Calculated properties

Crystal	Space group	Case	Theory	Calculated band gap [eV]
TaNb3As4	P21/m	at 3 GPa	WC	0.00
Mg2Cd5STe6	Cm	+2% uniaxial strain along [010], other dimensions held	hybrid DFT (HSE06)	1.75
cubic I1 Li6 O5 P1	F-43m, no. 216	-	GW (G0W0 from HSE06)	8.38
Ta3Ni	Pm-3n	-	LAK	0.00
tetragonal As1 Au2 O8 P1	P-4, no. 81	-	MN12-SX	3.95
LaMnGe	Pmmn	spins up-up-down-down	hybrid DFT (HSE06)	0.00
trigonal Ba3 Nb2 O9 Sr1	P-3m1, no. 164	ε_[11-20] = -1.2%, uniaxial	B3PW91	4.79
orthorhombic Br1 Ir1 O1	Pmmn, no. 59	-	HSE06+D3(BJ)	1.56